Simulation summary

With r2SCAN+D4, we obtain for the (001) surface of Hf2NbTe2 [I4/mmm] a work function of 3.96 eV.
When RuO2 (P42/mnm) is measured, the work function is 5 eV (approximate, electrode). Calculations on a (100) slab of ruthenium oxide (RuO₂) [I4₁/amd, No. 141] with r2SCAN yield a work function of 4.96 eV.
Calculations on a TlSn₃Te₄(100) slab [Cmmm, No. 65] with r2SCAN+rVV10 yield a work function of 4.51 eV.
Calculations on a ThCo₂B₂(116) slab [I4/mmm, No. 139] (without spin polarization) with r2SCAN yield a work function of 3.58 eV.
Calculations on a L12 titanium trialuminide(111) slab [Pm3̄m, No. 221] with r2SCAN yield a work function of 4.42 eV.
Calculations on an Y₆RuSe₅(111̄) slab [C2/m, No. 12] with r2SCAN yield a work function of 2.81 eV.
With PBEsol, we obtain for a Ca₅CuPb₃(101̄1) slab [P6₃/mcm, No. 193] a work function of 2.99 eV.
With PBEsol, we obtain for a Sc₄O(110) slab [Cmce, No. 64] a work function of 3.44 eV.